| compound | symmetry | case | functional | bond length H-O (at the defect) [Å] | distance H···O (to the nearest acceptor that the defect's H faces) [Å] |
|---|---|---|---|---|---|
| wurtzite BeO | P6_3mc | vacant Be site next to a H interstitial, defect charge -1, Cs point symmetry | HSE06 at r2SCAN's lattice | 0.992 | 2.107 |